At the DFT-PBEsol level, RbNbI₂Cl₄ (P1̄, no. 2) shows a density ρ of 3.623 g/cm^3, an average nearest-neighbor distance ⟨dNN⟩ of 2.579 angstrom, a lattice parameter along the a axis of 6.310 angstrom, a b lattice parameter of 6.688 angstrom, a unit cell dimension c of 6.945 angstrom and an average Cl nearest-neighbor distance of 2.350 angstrom.
At the DFT-r2SCAN level, palladium mercury arsenide (Pd₅HgAs) (P4/mmm, no. 123) shows a lattice parameter along the a axis of 4.022 angstrom and a unit cell dimension c of 7.054 angstrom.
At the DFT-HSE06 level, the (100) face of K₂HgGeSe₄ (I4̄2m, no. 121) (11.9 Å thick film) shows an average nearest-neighbor distance ⟨dNN⟩ of 2.657 angstrom, a vertical distance between the film's topmost and bottommost nuclei of 10.78 angstrom and a closest atom–atom distance of 2.376 angstrom.
According to r2SCAN+SOC, a 2D sheet of tantalum telluride (Ta₅Te₂) has a workfunction of 3.78 eV.
At the r2SCAN+SOC level, a neutral Kr interstitial in SrLu2O4 (Cmcm) (28-atom cell, from the pure elements) shows a ΔEf of 7.47 eV.
According to DFT-HSE06, substitutional Ga on the In site (site 4 of 6) in ordered InP₀.₆₂₅As₀.₃₇₅ (Cm, no. 8) (dopant: Ga, 12.5%) has a calculated largest energy gap near the Fermi level of 1.010 eV and a calculated energy gap between occupied and unoccupied states of 1.010 eV.
At the DFT-r2SCAN level, substitutional Ag on the W site in tungsten aluminum oxide (WAlO₄) (C2/m, no. 12) (substituted fraction x = 1/8) shows a net spin magnetization integrated over the cell of 1 Bohr magnetons and a maximum atom-resolved spin moment of 0.474 Bohr magnetons.
At the DFT-HSE06 level, RbAu₂AsS₄ (I222, no. 23) shows an atomic volume of 28.9 A^3/atom.